DFT results

Q: What does CHGNet 0.3.0 (machine-learned potential) give for NaNbS2 (P63/mmc) (+1.5% biaxial strain in the (11-20) plane)?
A: The ΔE vs. the undeformed cell is 1.895 meV atom⁻¹ and the mean in-plane stress σ∥ (positive = tensile) is 1.068 GPa.

Task: estimate the PET-OMAD-S (machine-learned potential) result for sinoite (disilicon dinitride oxide) (+1.2% biaxial strain in the (010) plane).
Answer: ΔE vs. the undeformed cell 3.408 meV atom⁻¹ and mean in-plane stress σ∥ (positive = tensile) 3.788 GPa

Task: estimate the PET-OMAD-S (machine-learned potential) result for Nb4CNS2 (P-3m1, no. 164) (+1.2% shear strain between [1-100] and [0001]).
Answer: ΔE vs. the undeformed cell 0.799 meV atom⁻¹ and shear stress component 1.526 GPa

Task: estimate the PET-MAD-S 1.6+D3(BJ) (machine-learned potential) result for monoclinic zirconia (-3% biaxial strain in the (001) plane).
Answer: ΔE vs. the undeformed cell 26.02 meV atom⁻¹ and mean in-plane stress σ∥ (positive = tensile) -11.73 GPa

Task: estimate the PET-OMat-S (machine-learned potential) result for ordered Ta5Ge1.5Si1.5 (Fmm2, no. 42) (-1% uniaxial strain along [100]).
Answer: ΔE vs. the undeformed cell 1.625 meV atom⁻¹ and longitudinal stress in uniaxial tension (+) or compression (−) -3.163 GPa

Q: What does MACE-MPA-0 (machine-learned potential) give for PZT 50/50 (P4mm, no. 99) (-1% uniaxial strain along [100])?
A: The ΔE vs. the undeformed cell is 0.077 meV atom⁻¹ and the longitudinal stress in uniaxial tension (+) or compression (−) is 0.638 GPa.

Task: estimate the MACE-MPA-0+D3(BJ) (machine-learned potential) result for NaOH (Pbcm) (+0.75% biaxial strain in the (010) plane) (remark: doubtful: it relaxed to a cell whose proportions differ from the given one's by over 8%).
Answer: ΔE vs. the undeformed cell 0.244 meV atom⁻¹ and mean in-plane stress σ∥ (positive = tensile) 0.530 GPa

Task: estimate the PBEsol result for AuCu3Sn4 (P2/m, no. 10) (+1.5% biaxial strain in the (001) plane, other dimensions held) (remark: doubtful).
Answer: ΔE vs. the undeformed cell 4.948 meV atom⁻¹

Task: estimate the PBE result for boron nitride (F-43m, no. 216) (+2% biaxial strain in the (001) plane, other dimensions held).
Answer: ΔE vs. the undeformed cell 13.31 meV atom⁻¹ and mean in-plane stress σ∥ (positive = tensile) 17.46 GPa

Q: What does PBE+D3(BJ) give for NbWS3Te (P3m1, no. 156) (-1% biaxial strain in the (0001) plane) (remark: doubtful)?
A: The ΔE vs. the undeformed cell is 0.963 meV atom⁻¹.

Task: estimate the MACE-MPA-0 (machine-learned potential) result for LuScSi2O7 (C2, no. 5) (+0.8% biaxial strain in the (010) plane).
Answer: ΔE vs. the undeformed cell 1.282 meV atom⁻¹ and mean in-plane stress σ∥ (positive = tensile) 2.089 GPa

Q: What does optB88-vdW give for a sheet of SnPtSe4 (+0.75% biaxial strain in its plane)?
A: The ΔE vs. the undeformed cell is 1.169 meV atom⁻¹ and the mean in-plane stress (σxx + σyy)/2 (negative in compression) is 0.594 N/m.

Task: estimate the SevenNet-0+D3(BJ) (machine-learned potential) result for In2GaAlO6 (R3, no. 146) (+4.5% biaxial strain in the (10-10) plane, other dimensions held).
Answer: ΔE vs. the undeformed cell 49.29 meV atom⁻¹ and mean in-plane stress σ∥ (positive = tensile) 14.14 GPa

Task: estimate the SevenNet-0 (machine-learned potential) result for VZn3 (Pm-3m, no. 221) (-3% biaxial strain in the (001) plane).
Answer: ΔE vs. the undeformed cell 10.29 meV atom⁻¹ and mean in-plane stress σ∥ (positive = tensile) -4.214 GPa

Q: What does GFN1-xTB (tight binding) give for Cu3AgBr4 (P-43m, no. 215) (+2% biaxial strain in the (001) plane, other dimensions held)?
A: The ΔE vs. the undeformed cell is 6.105 meV atom⁻¹ and the mean in-plane stress σ∥ (positive = tensile) is 1.800 GPa.

Task: estimate the MACE-MPA-0 (machine-learned potential) result for TaWC (C2/m, no. 12) (-2.4% biaxial strain in the (001) plane).
Answer: ΔE vs. the undeformed cell 28.57 meV atom⁻¹ and mean in-plane stress σ∥ (positive = tensile) -14.82 GPa

Q: What does PET-OMAD-S (machine-learned potential) give for β-lead fluoride (-3% biaxial strain in the (111) plane)?
A: The ΔE vs. the undeformed cell is 8.765 meV atom⁻¹ and the mean in-plane stress σ∥ (positive = tensile) is -2.913 GPa.

Task: estimate the Tersoff (force field) result for ordered Ge0.625Si0.375 (Cm, no. 8) (+3% biaxial strain in the (001) plane).
Answer: ΔE vs. the undeformed cell 20.16 meV atom⁻¹ and mean in-plane stress σ∥ (positive = tensile) 4.774 GPa

Q: What does WC give for hafnium oxide (P4_2/nmc, no. 137) (-2% biaxial strain in the (110) plane)?
A: The ΔE vs. the undeformed cell is 12.99 meV atom⁻¹ and the mean in-plane stress σ∥ (positive = tensile) is -10.21 GPa.

Q: What does PET-OMat-S (machine-learned potential) give for MnNi2Cu (Cmmm) (-0.5% uniaxial strain along [100]) (remark: doubtful: it relaxed to a cell whose proportions differ from the given one's by over 8%)?
A: The ΔE vs. the undeformed cell is 0.168 meV atom⁻¹ and the longitudinal stress in uniaxial tension (+) or compression (−) is -0.883 GPa.

Task: estimate the r²SCAN result for LaLuY2O6 (Pm) (-1% uniaxial strain along [010]).
Answer: ΔE vs. the undeformed cell 0.332 meV atom⁻¹ and longitudinal stress in uniaxial tension (+) or compression (−) -0.796 GPa

Task: estimate the PET-MAD-S 1.6 (machine-learned potential) result for BST50 (Amm2, no. 38) (-0.5% uniaxial strain along [100]).
Answer: ΔE vs. the undeformed cell 0.235 meV atom⁻¹ and longitudinal stress in uniaxial tension (+) or compression (−) -1.204 GPa

Task: estimate the PET-OMAD-S+D3(BJ) (machine-learned potential) result for InTe (C2/m) (+1.5% biaxial strain in the (001) plane) (remark: doubtful: it relaxed to a cell whose proportions differ from the given one's by over 8%).
Answer: ΔE vs. the undeformed cell -0.394 meV atom⁻¹ and mean in-plane stress σ∥ (positive = tensile) 0.972 GPa

Q: What does MEAM (force field) give for Co5Pd (Amm2, no. 38) (+3% biaxial strain in the (001) plane)?
A: The ΔE vs. the undeformed cell is 24.28 meV atom⁻¹ and the mean in-plane stress σ∥ (positive = tensile) is 10.34 GPa.

Q: What does Stillinger-Weber (force field) give for Zn2SSe (P-4m2) (+1.5% biaxial strain in the (001) plane)?
A: The ΔE vs. the undeformed cell is 3.005 meV atom⁻¹ and the mean in-plane stress σ∥ (positive = tensile) is 1.484 GPa.

Q: What does PBE+D3(BJ) give for Ga2NP (Cm, no. 8) (+1% uniaxial strain along [001])?
A: The ΔE vs. the undeformed cell is 0.749 meV atom⁻¹ and the longitudinal stress in uniaxial tension (+) or compression (−) is 1.533 GPa.

Task: estimate the CHGNet 0.3.0+D3(BJ) (machine-learned potential) result for W3MoS8 (P-6m2) (+0.75% biaxial strain in the (0001) plane).
Answer: ΔE vs. the undeformed cell 1.323 meV atom⁻¹ and mean in-plane stress σ∥ (positive = tensile) 1.609 GPa

Q: What does MACE-MPA-0 (machine-learned potential) give for Cd3SeTe2 (Cm, no. 8) (+1% uniaxial strain along [001], other dimensions held)?
A: The ΔE vs. the undeformed cell is 0.477 meV atom⁻¹ and the longitudinal stress in uniaxial tension (+) or compression (−) is 0.442 GPa.

Task: estimate the LDA result for MgO (Fm-3m) (+1.5% biaxial strain in the (111) plane).
Answer: ΔE vs. the undeformed cell 5.052 meV atom⁻¹ and mean in-plane stress σ∥ (positive = tensile) 5.737 GPa

Task: estimate the revPBE result for ordered In0.5Al0.5Bi (P-4m2, no. 115) (+1.6% biaxial strain in the (001) plane).
Answer: ΔE vs. the undeformed cell 2.655 meV atom⁻¹ and mean in-plane stress σ∥ (positive = tensile) 0.749 GPa

Q: What does r²SCAN give for ordered Ge2.5Sn0.5N4 (Pm, no. 6) (-0.5% biaxial strain in the (100) plane)?
A: The ΔE vs. the undeformed cell is 0.618 meV atom⁻¹ and the mean in-plane stress σ∥ (positive = tensile) is -1.547 GPa.

Task: estimate the PBE result for AlGa3Sb4 (P-43m) (+2.4% uniaxial strain along [111]).
Answer: ΔE vs. the undeformed cell 4.195 meV atom⁻¹ and longitudinal stress in uniaxial tension (+) or compression (−) 1.947 GPa